| formula | case | functional | remark | result |
|---|---|---|---|---|
| a Ga vacancy with added 2 H near the interface of Al2SiO5 on GaN(0001) | 3.5 Å into the GaN from interface 1, the Ga face, (0001), of GaN against Al2SiO5 | HISS | one site in one model; includes a wider rearrangement of the stack; a broken-symmetry spin state; not checked against measurements | binding energy (positive if bound) relative to 2 free H atoms (charge +1 before and after) 8.28 eV |
| Si(100)-(2×1), with one H on each dimer atom | etch step (*Si)2SiBr2 → the surface without it + SiBr2(g) (SiBr2 leaving; once the site has reacted with 1 HBr), 1.18 nm² cell | RPBE//r2SCAN+rVV10 | r2SCAN+rVV10 missed its lab check on barriers; a lower path may exist; the saddle covers only part of the step | activation barrier 2.00 eV; overall barrier (largest rise from any state to a later one, desorption included) 2.00 eV |